Calculated properties

## aluminum arsenide, Vac_Al-Si_Al pair, lowest-energy structure on the migration pathway
DFT-r2SCAN results
remark: not checked against measurements
lowest principal value of the elastic dipole (positive if it expands the crystal) (charge -2, Fermi level at the valence band top): -7.6 eV
middle principal value of the elastic dipole (positive if it expands the crystal) (charge -2, Fermi level at the valence band top): -7.0 eV
highest principal value of the elastic dipole (positive if it expands the crystal) (charge -2, Fermi level at the valence band top): -6.2 eV

## an O vacancy near the interface of Al2O3 on Al0.25Ga0.75N(0001), 4.7 Å into the amorphous Al2O3 from interface 2, the N face, (000-1), of Al0.25Ga0.75N against Al2O3, at a site bonded to 3 Al
DFT-HSE06 results
remark: one site in one model; this method missed its lab check
isotropic Al-27 hyperfine coupling of the atom with the most spin (charge state +1): 309.8 MHz

## gaseous Zr(C9H13)(C5H5)Cl2 (C9H13 has SMILES CCCCc1ccc[cH-]1), from the crystal with space group Pna21, 4 formula units per primitive cell
rev-vdW-DF2 results
dipole moment: 4.43 D
mean Zr-Cl bond length: 2.427 Å
mean Zr-C bond length: 2.534 Å

## elementary step WCl₅* + Si* → WCl₄* + SiCl* on W(110)
rev-vdW-DF2 results
remark: this method puts whole depositions too far uphill
reaction energy (each species adsorbed separately): -0.17 eV

## amorphous In-Ga-Zn oxide (In:Ga:Zn = 5:1:6), In atom (neighbours O at 2.11, 2.13, 2.16, 2.19 and 2.21 Å; nearest metal Zn at 3.17 Å; 2.5 Å from the defect) at interstitial H (charge +1; as a hydroxyl; nearest metals Zn at 2.5 Å, In at 2.5 Å, Ga at 2.6 Å, Zn at 2.7 Å and Zn at 3.0 Å)
HSE06 ΔSCF on r2SCAN geometries results
remark: not checked against measurements; a learned potential made the glass; includes a lasting rearrangement of the glass; without the cell's charged background, about 0.2 eV higher per unit of positive charge
core-level In 3d binding-energy shift (relative to its element's mean in the defect-free film): 0.58 eV

## AlHBr adsorbed on Al-terminated γ-TiAl(110)
rev-vdW-DF2 results
remark: some starts fell apart, so it may be short-lived
shortest bond from adsorbate Al to surface Al: 2.58 Å
shortest bond from adsorbate Al to surface Ti: 2.60 Å
shortest bond from adsorbate H to surface Al: 1.75 Å
Al-Br bond length within the adsorbate: 2.31 Å
Al-H bond length within the adsorbate: 1.79 Å

## (2×1)-reconstructed Ge(100) surface with each dimer capped by one OH and one H and all OH on the same side of the row, band of the Ge-H stretch of GeH bonded to three Ge (one mode per cell) at the reacting site after the step O-H* + Hf(NMe2)4 → O-Hf(NMe2)3* + HNMe2, 1.3 nm² per periodic cell
r2SCAN+rVV10 results
remark: not checked against measurements; this method's intensities are noisy on Si and Ge, and weak ones by twofold or more; the product may have lower forms
infrared intensity (per cell, field normal to the surface): 16 km/mol

## HfO2/SiO2 on Si(110), O atom (bonded to 2 Si at 1.62 to 1.64 Å with an angle of 140°; 3.3 Å from the defect's centre; 0.6 Å into the amorphous SiO2 from the Si/SiO2 interface at the channel's lower face) at a Si dangling bond (backed by three Si, a centre of the Pb family) (charge +1; 1.2 Å into the Si from the Si/SiO2 interface at the channel's lower face) in a stack
PBEsol ΔSCF on HSE06 geometries results
remark: atoms' shifts narrowly missed their lab check; one small model of the interface; a final state kept from drawing electrons into an empty level
core-level O 1s binding-energy shift (relative to the mean line inside the amorphous SiO2 on the channel's upper face without the defect): -0.44 eV
initial-state part of the O 1s shift (relative to the mean line inside the amorphous SiO2 on the channel's upper face without the defect): 0.35 eV
final-state (screening) part of the O 1s shift (relative to the mean line inside the amorphous SiO2 on the channel's upper face without the defect): -0.79 eV

## Si–Si scission by aqueous NH₄⁺/HF₂⁻ in Si(OH)₃-SiH₃ (Si cluster model), extra explicit H2O: 3, etchant: 1 mol/L, preassociated, mechanism: associative, path: alternative to lowest found
ωB97M-V/C-PCM//B3LYP-D4 results
remark: this method missed its lab check
Gibbs energy barrier at 25 °C (largest rise from the reactants or any minimum reached first): 110.6 kJ/mol

## the gas-phase dissociative electron attachment e⁻ + RhCp(PMe3) → RhCp⁻ + PMe3
ωB97M-V//ωB97X-D3(BJ) results
remark: not checked against measurements; a ground state's spin is unsure
thermochemical threshold energy at 0 K: 1.32 eV

## gas-phase dissociative electron attachment e⁻ + Zr(CH2SiMe3)Cl3 → ZrCl3⁻ + CH2SiMe3
ωB97M-V//ωB97X-D3(BJ) results
remark: not checked against measurements; a ground state's spin is unsure
thermochemical threshold energy at 0 K: 1.75 eV

## cubic rhodium aluminide (Pm3̄m, No. 221), point defect Cᵢ
r2SCAN + defect scattering theory results
remark: not checked against measurements
residual resistivity in the dilute limit: 32.6 μΩ cm per at.%

## extra La atom in PSG with P:Si = 1:8, defect charge 0, energetically preferred site of each cell, arithmetic mean over cells
PBEsol on r2SCAN geometries results
remark: not checked against measurements; the glass is a bond-switching model
solution energy (against bulk La): -1.70 eV
solution energy (against a free La atom): -6.45 eV

## amorphous 3:1:1 indium-gallium-zinc oxide, In atom (bonded to 5 O; to 6 O without the defect; 2.46 Å from the defect) at interstitial H (charge +1; as a hydroxyl; nearest metals In at 2.5 Å, Ga at 2.6 Å, In at 2.7 Å, In at 2.7 Å and In at 2.8 Å)
HSE06 on r2SCAN geometries results
remark: such values missed their lab check, which had only other elements; a learned potential made the glass
quadrupole coupling C_Q of ¹¹⁵In: 291 MHz

## gallium nitride, point defect Ga_N, total spin moment of 3 μB in the +1 charge state and 2 μB in the 0 charge state
HISS results
remark: such values missed their lab check
vertical emission energy if radiative (electron capture at charge +1): 0.91 eV
vertical photoionization energy (electron release from charge 0): 2.15 eV
vertical emission energy if radiative (hole capture at charge 0): 1.90 eV
vertical photoionization energy (hole release from charge +1): 3.15 eV

## c-boron nitride, point defect Taᵢ, optimal growth conditions for doping, Ta at -0.92 eV on a chemical-potential scale where the pure element is 0
r2SCAN with HSE06 band edges results
remark: a lower state may be missing; not checked against measurements
formation energy with Fermi level at valence band top (charge -2): 32.70 eV

## O vacancy in amorphous In–Ga–Zn–O with a cation ratio In:Ga:Zn of 2:1:3
HISS results
remark: a learned potential made the glass; not checked against measurements; leaves out sites that trap nothing; some of its traps are shallow in r2SCAN, and may ionise in a larger cell
standard deviation over sites of the transition level (+2/0): 0.40 eV
standard deviation over sites of the transition level (+2/0, after any downhill hop at each charge): 0.32 eV
standard deviation over sites of the transition level (+2/0, with both charges kept at one site): 0.34 eV

## reaction Ir(C2H4)(Cp)* → Ir(Cp)* + C2H4* on Ir(111)
RPBE//rev-vdW-DF2 results
remark: the barrier may be far too high, as the path may not begin at the reactant's lowest pose
activation barrier from the adsorbed reactant: 0.76 eV

## one Y atom on free-standing monolayer 1H-MoS2 with O in place of both S atoms of one column
rev-vdW-DF2 on r2SCAN+rVV10 geometries results
remark: not checked against measurements
barrier to pass through the sheet from where it lands: 4.17 eV

## gas-phase reaction WCl5(NCMe) → WCl5 + MeCN, NCMe: acetonitrile
CCSD(T)//PBE0-D3(BJ) results
remark: spin-orbit coupling is treated only roughly
bond dissociation enthalpy at 298 K: 74.2 kJ/mol

## interstitial O in non-crystalline In-Zn oxide of metal ratio In:Zn = 1:5, mean over sites, Fermi level at the conduction band minimum, against ½O₂
HSE06 (relaxed in HSE06) results
remark: a learned potential made the glass; not checked against measurements, and a related check on crystals missed
formation energy (charge 0): 0.80 eV
formation energy (charge -1): 0.49 eV
formation energy (charge -2): -0.62 eV

## Zn–Se pair (neutral atoms, isolated), energy: CM frame, scattering: classical, potential: repulsive part, state: lowest found
scalar-relativistic Hartree-Fock results
remark: not checked against measurements
momentum-transfer cross section (at 100 eV): 3.70 Å²
momentum-transfer cross section (at 300 eV): 2.34 Å²
momentum-transfer cross section (at 1000 eV): 1.33 Å²
momentum-transfer cross section (at 3000 eV): 0.679 Å²

## a-InZnO (In:Zn = 2:1), In atom (bonded to 4 O and 1 H; to 5 O without the defect; 2.22 Å from the defect) at an O vacancy holding two H (charge 0; as two H on metals; the missing O was bonded to 4 In; nearest metals In at 2.1 Å, In at 2.2 Å, In at 2.7 Å, In at 3.0 Å and In at 3.5 Å)
DFT-r2SCAN results
remark: not checked against measurements; a learned potential made the glass; the structure isn't a minimum in HSE06; with the core hole its sign may differ
initial-state In 1s binding-energy shift (relative to its element's mean in the defect-free film): 0.19 eV
initial-state In 1s binding-energy shift (relative to the same atom without the defect): 0.43 eV

## amorphous TiO₂ with 4.1×10¹⁴ OH/cm², reaction [C6H6N]* + Ru(tmm)(CO)3 → [C6H6N]Ru(tmm)(CO)2* + CO (Ru(tmm)(CO)3 = tricarbonyl(trimethylenemethane)ruthenium) at a full inhibitor layer of aniline (bound by aniline + OH* → C6H6N* + H2O; 2.7 per nm²), in-plane cell area 1.46 nm²
HSE06-D3(BJ)//r2SCAN+rVV10 results
remark: not checked against measurements; an unconfirmed saddle; one patch of a glass that a learned potential made
transition-state energy (relative to the separated reactants): 1.04 eV
activation barrier (from the adsorbed state): 2.01 eV